crystal & symmetry & method & remark & total magnetic moment per atom [Bohr magnetons per atom] & experiment \\
\hline
TiBe12 & I4/mmm & optB86b-vdW & - & 0.00 & - \\
CdCl2-type NiCl$_2$ & - & LAK & - & 0.67 & - \\
BaGd2CuO5 & Pnma & HSE06 & in its own antiferromagnetic order & 0.00 & - \\
Heusler Ni2HfAl & Fm-3m & optB86b-vdW & - & 0.00 & - \\
NiCO3 & R-3c & BLYP & in its own antiferromagnetic order & 0.00 & - \\
half-Heusler SnPtMn & - & PBE & - & 1.23 & saturation moment per atom 1.14 μB (C1b) \\
beta-FeSe & P4/nmm & BEEF-vdW & in its own antiferromagnetic order & 0.00 & - \\
hexagonal Ce$_2$O$_3$ & - & revTPSS & - & 0.40 & - \\
stannite-type SnCoCu$_2$S$_4$ & - & RPBE & in its own antiferromagnetic order & 0.00 & - \\
VCl3 & R-3 & rVV10 & - & 0.50 & - \\
hcp Lu & - & MS2 & - & 0.00 & - \\
Mn$_2$BaSb$_2$ & I4/mmm & revPBE+D3 & D3 may have made this false; in its own antiferromagnetic order & 0.00 & - \\
orthorhombic FeHoO$_3$ & - & r2SCAN & in its own antiferromagnetic order; 4f moments left out & 0.00 & saturation moment per atom 0.0082 μB (orthoferrite, in a saturating field, weak ferromagnetic moment of canted antiferromagnet) \\
hexagonal Pd2Ge & P-62m & r²SCAN+rVV10 & - & 0.00 & - \\
cubic FeNaCs$_2$Cl$_6$ & - & r²SCAN+rVV10 & in its own antiferromagnetic order & 0.00 & - \\
TiBr$_2$ & P$\bar{3}$m1 & RPBE & it relaxed far from the starting structure; in its own antiferromagnetic order & 0.00 & - \\
tetragonal U$_3$Si & - & LDA & - & 0.00 & - \\
δ-MoN & P6$_3$mc & r²SCAN+rVV10 & - & 0.00 & - \\
calcite-type CoCO$_3$ & - & RPBE & in its own antiferromagnetic order & 0.00 & - \\
Mn$_3$Sm$_2$Sb$_4$S$_{12}$ & C2/m & B3LYP & in its own antiferromagnetic order; 4f moments left out & 0.00 & - \\
linnaeite (Co$_3$S$_4$) & - & rev-vdW-DF2 & - & 0.00 & - \\
GaTiCo$_2$ & Fm$\bar{3}$m & r²SCAN+D4 & in its own antiferromagnetic order & 0.00 & saturation moment per atom 0.205 μB (L2_1) \\
Mn7SiO12 & I41/acd & HSEsol & - & 1.45 & - \\
B2 RuHf & Pm$\bar{3}$m & revPBE & - & 0.00 & - \\
hcp Gd & P63/mmc & PBE & in its own antiferromagnetic order & 0.00 & saturation moment per atom 7.63 μB (0 K) \\
half-Heusler BiPdGd & - & vdW-DF3-opt2 & in its own antiferromagnetic order & 0.00 & - \\
Co2SiO4 & Pnma & HSEsol & - & 0.21 & - \\
rock-salt VO & Fm$\bar{3}$m & PBEsol & in its own antiferromagnetic order & 0.00 & - \\
L12 YPd3 & Pm-3m & r2SCAN & - & 0.00 & - \\
Er & P6$_3$/mmc & HSEsol & 4f moments left out & 0.62 & saturation moment per atom 8.8 μB (hcp, in strong magnetic field) \\
CeB6 & Pm-3m & HSE06 & in its own antiferromagnetic order & 0.00 & - \\
Heusler AlNbNi$_2$ & - & r²SCAN+D3 & - & 0.00 & - \\